Computed values

| Compound | System | Theory | Remark | ⁷¹Ga quadrupolar coupling constant C_Q [MHz] |
|---|---|---|---|---|
| Ga2O3 in the amorphous state | Ga atom (bonded to 4 O; to 5 O without the defect; 3.34 Å from the defect) at an O vacancy (charge 0; the missing O was bonded to 3 Ga; nearest metals Ga at 1.3 Å, Ga at 1.7 Å, Ga at 3.0 Å, Ga at 3.2 Å and Ga at 3.3 Å) | HSE06 on r2SCAN geometries | such values missed their lab check; a learned potential made the glass; includes a lasting rearrangement of the glass | -16.0 |